Calculated properties

Task: estimate the r2SCAN meta-GGA result for orthorhombic Ba2SiS4 (space group Ama2, orthorhombic).
Answer: CBM effective mass 0.89 m_e

Q: What does vdW-DF3-opt2 give for monoclinic Ga2AlAs3 (space group C2, monoclinic)?
A: The CBM effective mass is 0.05 m_e.

Task: estimate the r2SCAN meta-GGA result for tetragonal CsKNa2Se2 (space group P4mm, tetragonal).
Answer: CBM effective mass 0.28 m_e

Task: estimate the HSE06+D3(BJ) result for ZrSnSe4 (space group Cmc21) (remark: doubtful).
Answer: CBM effective mass 0.50 m_e

Task: estimate the SCAN+rVV10 result for monoclinic Al2Ga4Te3S3 (space group Cm, monoclinic).
Answer: CBM effective mass 0.30 m_e

Q: What does r2SCAN meta-GGA give for trigonal CsLaPbF6 (space group P321, trigonal)?
A: The CBM effective mass is 0.80 m_e.

Q: What does r2SCAN+D3(BJ) give for a sheet of In2TeSe (space group Cm) (1 layer)?
A: The CBM effective mass is 0.38 m_e.

Q: What does r2SCAN+rVV10 give for a 2D sheet of orthorhombic WMoSeTe3 (space group Pmn21, orthorhombic) (2L)?
A: The CBM effective mass is 0.49 m_e.

Q: What does r2SCAN meta-GGA give for rhombohedral Li4BaAs2 (space group R-3m, rhombohedral)?
A: The CBM effective mass is 0.44 m_e.

Q: What does PBEsol+D3 give for a 2D sheet of 2H-SnS2 (2L)?
A: The CBM effective mass is 0.38 m_e.

Q: What does r2SCAN meta-GGA give for Pb3Sn2S2Se3 (space group R3m) (remark: doubtful: the gap is so narrow that the bands may be inverted)?
A: The CBM effective mass is 0.11 m_e.

Q: What does HSE06 hybrid DFT give for rhombohedral KBiSeTe (space group R3m, rhombohedral)?
A: The CBM effective mass is 0.18 m_e.

Q: What does DFT (PBEsol) give for orthorhombic HgZn2SSe2 (space group Imm2, orthorhombic)?
A: The CBM effective mass is 0.05 m_e.

Task: estimate the r2SCAN+SOC result for CsClF (space group I4/mmm).
Answer: CBM effective mass 2.40 m_e

Q: What does DFT (PBEsol) give for orthorhombic Ga3AlAs4 (space group Fmm2, orthorhombic)?
A: The CBM effective mass is 0.05 m_e.

Task: estimate the vdW-DF3-opt1 result for tetragonal RbCl2F (space group P4/mmm, tetragonal).
Answer: CBM effective mass 0.57 m_e

Q: What does HSE06 hybrid DFT give for triclinic Ba4C2N4Br2ICl (space group P1, triclinic)?
A: The CBM effective mass is 0.45 m_e.

Task: estimate the DFT (PBEsol) result for Sr4MgZnSb3As (space group Cm).
Answer: CBM effective mass 0.28 m_e

Q: What does DFT-LDA give for tetragonal Mg2CdZnO4 (space group I-42m, tetragonal)?
A: The CBM effective mass is 0.22 m_e.

Q: What does GAM give for a 2D sheet of monoclinic Ge3S2I2 (space group C2/m, monoclinic) (2L) (remark: doubtful: the result may have an error that comes from the set-up or the analysis)?
A: The CBM effective mass is 0.21 m_e.

Q: What does r2SCAN meta-GGA give for triclinic InGa3Al2As2Sb4 (space group P1, triclinic)?
A: The CBM effective mass is 0.05 m_e.

Q: What does r2SCAN meta-GGA give for a 2D sheet of tetragonal LiO2Cl (space group P42/ncm, tetragonal) (2L)?
A: The CBM effective mass is 0.88 m_e.

Q: What does rev-vdW-DF2 give for hexagonal ZrSe2 (space group P63mc, hexagonal)?
A: The CBM effective mass is 0.52 m_e.

Task: estimate the DFT (PBEsol) result for cubic KRbU2O6 (space group Fm-3m, cubic) (remark: doubtful: the gap is so narrow that the bands may be inverted).
Answer: CBM effective mass 2.47 m_e

Q: What does r2SCAN meta-GGA give for monoclinic Pb6Se3STe2 (space group C2, monoclinic) (remark: doubtful)?
A: The CBM effective mass is 0.16 m_e.

Q: What does DFT-LDA give for trigonal Mg4SiGeO8 (space group P3m1, trigonal)?
A: The CBM effective mass is 0.43 m_e.

Q: What does rVV10 give for a 2D sheet of orthorhombic InSbTe3 (space group Pnma, orthorhombic) (2L)?
A: The CBM effective mass is 0.34 m_e.

Task: estimate the DFT (PBEsol) result for monoclinic Sc2CrF8 (space group C2/m, monoclinic) (remark: doubtful).
Answer: CBM effective mass 2.24 m_e

Q: What does rSCAN give for pyrochlore Sc2Si2O7?
A: The CBM effective mass is 1.81 m_e.

Task: estimate the mBEEF result for monoclinic Tl5Br4I (space group C2/m, monoclinic) (remark: doubtful).
Answer: CBM effective mass 0.37 m_e

Q: What does vdW-DF2 give for rhombohedral ZnInPS (space group R3m, rhombohedral)?
A: The CBM effective mass is 0.09 m_e.

Task: estimate the TASK result for Al2SiGeO6 (space group P31m).
Answer: CBM effective mass 0.51 m_e